At the DFT-PBEsol level, MgB2C2 [Pnnm] (at 20 GPa) (remark: without LO-TO splitting) shows a highest-frequency Γ mode without LO–TO splitting of 1226 cm-1.

At the TM level, TiPd2Zn [P4/mmm] shows a calculated electronic band gap of 0.00 eV.

According to DFT (LDA), RuCu8 [I4/mmm] (on the lattice of RuNi8) has a calculated electronic band gap of 0.00 eV.

Measurements on unstrained MoTe2 (P63/mmc) find a band gap of 1.0 eV (indirect, bulk). At the RS-DDH level, 2H-MoTe2 [P63/mmc] (+2% uniaxial strain along [11-20], other dimensions held) shows a calculated electronic band gap of 1.02 eV.